{"compound": "In4Sb3As", "space_group": "P-43m", "method": "r²SCAN+rVV10, with independent particles", "thin-film extinction coefficient (k) at λ = 193 nm": 2.15, "Re(ñ) of the film at 193 nm": 0.82}
{"compound": "LiNi2Y6", "space_group": "Immm, #71", "method": "DFT (r2SCAN)", "width of the hyperbolic energy window [eV]": 0.00, "CIE 1976 a,b chroma": 3, "lightness index L*": 79, "a*": 2, "CIELAB b*": 2, "lowest plasma energy E_p over electric-field directions [eV]": 1.28}
{"compound": "Au2O11Ta4", "space_group": "Cc, #9", "method": "an optimally tuned hybrid (PBE-based, with a spin-orbit correction)", "offset of the lowest direct gap above the band gap, calculated with the optimally tuned hybrid [eV]": 0.11}
{"compound": "Al3Ge2NiY3", "space_group": "P-62m, #189", "method": "DFT (r2SCAN)", "crystal density [g cm⁻³]": 5.28, "E_hull (compound itself excluded from the hull) [meV atom⁻¹]": -15, "cohesive energy of the solid [eV atom⁻¹]": 4.76, "electronic density of states at the Fermi level N(E_F) [per eV per atom]": 0.46}
{"compound": "AgNpPt4", "space_group": "F-43m, #216", "method": "r²SCAN+rVV10", "magnetization M [μ_B/atom]": 0.0}
{"compound": "Hf2O", "space_group": "Pnnm, #58", "method": "r²SCAN, from the Fermi surface", "mean plasma frequency [eV]": 3.16}
{"compound": "Ba3Ge2Si2", "space_group": "Immm, #71", "method": "DFT (r2SCAN)", "crystal density [g cm⁻³]": 4.95, "E_hull (compound itself excluded from the hull) [meV atom⁻¹]": 26, "cohesive energy of the solid [eV atom⁻¹]": 3.90, "electronic density of states at the Fermi level N(E_F) [per eV per atom]": 0.53}
{"compound": "Cu2GeMgTe4", "space_group": "I-42m, #121", "method": "Boltzmann equation in r²SCAN+rVV10", "off-diagonal fraction κ_OD/κ_L at 300 K (BTE, r2SCAN) [%]": 1.23, "ratio of largest to smallest principal lattice thermal conductivity at 300 K from the phonon Boltzmann equation at the r²SCAN level": 1.28, "worst-direction phonon thermal conductivity k_ph at 300 K (Boltzmann transport, r2SCAN) [W/mK]": 5.22, "⟨Γ/ω⟩ (phonon BTE, r2SCAN, 300 K) [%]": 1.33, "κ_l,avg (300 K, phonon BTE, r2SCAN) [W/mK]": 6.19}
{"compound": "Ti4O3N", "space_group": "Pm-3m", "method": "DFT (r2SCAN)", "reflectivity difference ΔR between polarisations at λ = 633 nm [points]": 0, "red-green coordinate a* minus yellow-blue coordinate b*": -4.9}
{"compound": "B2GeO6Pb", "space_group": "R-3, #148", "method": "DFT (r2SCAN)", "E_f [eV atom⁻¹]": -2.1}
{"compound": "GaMgNO", "space_group": "Pca21, #29", "method": "DFT (r2SCAN)", "e-ph coupling parameter for 0.05 excess electrons per atom using the r²SCAN functional": 0.172, "logarithmic moment ω_log of the r2SCAN Eliashberg spectral function at a doping level of 0.05 e⁻/atom [meV]": 44.6, "r2SCAN superconducting transition temperature from anisotropic theory with 0.05 added electrons per atom [K]": 0.0, "T_c at 0.05 e/atom electron doping (r2SCAN) [K]": 0.0}
{"compound": "Mg4ZnSe5", "space_group": "Cmc21", "system": "temperature: 300", "method": "DFT (r2SCAN)", "average lattice thermal conductivity κ_L at 300 K without isotope scattering (Boltzmann transport equation, r2SCAN) [W/mK]": 12.68, "four-phonon scattering fraction for heat-carrying modes at 300 K from the Boltzmann transport equation with r2SCAN [%]": 14.7, "Λ at κ_cum/κ_L = 0.5 (r2SCAN phonon BTE, 300 K) [nm]": 122.0, "BTE-calculated LTC along the a axis at 300 K using r2SCAN [W/mK]": 10.22, "κ_L along b at 300 K (r2SCAN, phonon BTE) [W/mK]": 11.98, "c-axis lattice thermal conductivity at 300 K from the Boltzmann transport equation with r2SCAN [W/mK]": 13.89}
{"compound": "löllingite (As2Fe)", "method": "DD-r²SCANH with spin-orbit coupling", "calculated band-gap energy [eV]": 0.8, "expt.": "band gap = 0.22 eV (298 K)"}
{"compound": "PdSe", "space_group": "P42/mmc, #131", "method": "hybrid DFT (HSE06)", "calculated lowest direct bandgap [eV]": 0.64, "calculated E_g (with SOC) [eV]": 0.13, "expt.": "PdSe (B34, P42/m): band gap = 0.2 eV (polycrystal, thermal gap, n-type)"}
{"compound": "Y2CdPb3", "space_group": "Cmmm", "system": "(130) surface", "method": "DFT (r2SCAN)", "work function φ [eV]": 3.9}
{"compound": "GaAlSb2", "space_group": "P-4m2", "method": "r²SCAN, of the electrons alone, at long wavelengths", "double refraction": 0.003, "index of refraction": 3.517}